[vdW-DF-C09] WTiMo2Te8 [P3m1]: density of states within about 0.4 eV of the Fermi energy = 0.261 states/eV per atom
[PBE+D3(BJ)] romarchite (SnO), N-on-O substitution, site fraction 1/16: density of states within about 0.4 eV of the Fermi energy = 0.096 states/eV per atom
[LDA] YCo2Ge2 [I4/mmm], neutral Co vacancy defect, 25-atom simulation cell (remark: doubtful: the average over energy may be far from the value at the Fermi level itself, and can even change the other way): density of states within about 0.4 eV of the Fermi energy = 0.667 states/eV per atom
[PBE] SrMg2 Laves phase: density of states within about 0.4 eV of the Fermi energy = 0.730 states/eV per atom
[WC] Ti2TaWN4 [P3m1], C-on-N substitution (next to 3 Ti and 3 W), site fraction 1/16: density of states within about 0.4 eV of the Fermi energy = 0.419 states/eV per atom
[PBEsol] FeCo3Si4 [R3] (remark: doubtful): density of states within about 0.4 eV of the Fermi energy = 0.550 states/eV per atom, degree of spin polarisation around EF = -24.90 %
[AM05] HfZr2N3 [P-3m1], neutral N self-interstitial, 24-atom simulation cell: density of states within about 0.4 eV of the Fermi energy = 0.248 states/eV per atom
[SCAN] CoNi3Si8 [Pmmm]: density of states within about 0.4 eV of the Fermi energy = 0.165 states/eV per atom